First-principles data

Calculations on tungsten impurity diffusion along the Σ7 [-111](321) STGB of FCC rhodium with RPBE (remark: the same calculation in r2SCAN missed its lab check) yield a segregation energy from its most stable site in bulk Rh (negative if bound) of -0.03 eV.